Calculated properties

- monoclinic Ta2SnO6 (010) [C2/m, #12], slab thickness = 5.8 Å: hybrid DFT (HSE06) surface energy 0.78 J/m²
- Mg4ScZn5 [P4/mmm], (110) surface, 9.2 Å film: hybrid DFT (HSE06) (remark: doubtful: it includes the strain energy of another functional's geometry) surface energy 0.83 J/m²
- monoclinic Ca8PtIn2 (001) [C2/m, #12], slab thickness = 6.7 Å: DFT (r2SCAN) surface energy 0.70 J/m²
- monoclinic Lu2O3 (100) [C2/m, #12], slab thickness = 11.2 Å: DFT (PBEsol) surface energy 1.30 J/m²